With GGA-PBEsol, we obtain for rhombohedral In<sub>3</sub>La<sub>3</sub>Te<sub>8</sub>Zr (R-3m, No. 166) a mean atomic volume of 35 A^3/atom.
Calculations on Ga4Al3In3P4Sb6 (Cm) (at 1.5 GPa) with HSE yield a calculated bandgap of 0.7 eV.
With GGA-PBEsol, we obtain for trigonal AlAsIn<sub>2</sub>P<sub>2</sub> (P3m1, No. 156) a strong optical absorption onset E<sub>onset</sub> at 10 μm⁻¹ of 2.051 eV, a reflectance at 589 nm of 37.94 %, a RI at 589 nm of 4.129, an extinction coefficient k at 589 nm of 0.555, a RI at 193 nm of 1.092 and an extinction coefficient k at 193 nm of 2.528.
With HSE, we obtain for orthorhombic HfMoO<sub>8</sub>TiZr (P222, No. 16) a mean atomic volume of 11 A^3/atom.